Simulation summary

According to PBEsol, perovskite SrTiO3 with 1 Hf for Ti in 4 formula units ((001) film clamped to the lattice of LaNiO3, space group P4, pseudocubic axes a ≤ b) (remark: not checked against measurements; for one orientation of the dopants; the cell is polar, so this may be a frozen ferroelectric's response; omits the quantum motion that keeps real SrTiO3 non-polar; includes local shifts around the defects) has an ionic polarization P_ion (nominal charges) of 15.5 μC/cm².
According to HISS, N on O's site in amorphous Ga-Zn oxide (Ga:Zn = 1:5) (at an O site originally bonded to Ga at 1.81 Å, Zn at 1.86 Å, Zn at 1.92 Å, Fermi level at the conduction band minimum, against ½N2 and ½O2) (remark: a learned potential made the glass; not checked against measurements, and a related check on crystals missed; one site in one model) has an energy of formation for charge state -1 of 3.88 eV.
At the r2SCAN+rVV10 level, the reaction Si-C + NH3 → Si-NH2 + H-C of one molecule with one Si-C bond in hydrogenated amorphous SiCN with 39 atomic percent hydrogen (simulated as Si36N22C28H54) (for cleavage of one typical 1.85 Å bond between the Si under attack (bound to 1 H, 1 N, 2 C) and the departing C (bound to 1 H, 3 Si, at 106°, 110° and 116° to that bond)) (remark: not checked against measurements; the glass is a bond-switching model) shows an energy of the molecular precursor state relative to the gas-phase molecule plus the empty glass of -0.38 eV.
At the r2SCAN level, polar orthorhombic (Pca21) ZrO2 with Co on 3.12% of the cation sites and compensating vacancies on 1.56% of the O sites (stress-free, one quasi-random Zr31CoO63 cell, uniform polarization reversal with the polar and spacer layers swapping roles) (remark: the same calculation in r2SCAN+rVV10 missed its lab check; real films switch at far lower fields) shows an E_c,int from the path's maximum slope, forward direction of 8.6 MV/cm and an intrinsic coercive field from the maximum slope of the switching path, backward of 6.6 MV/cm.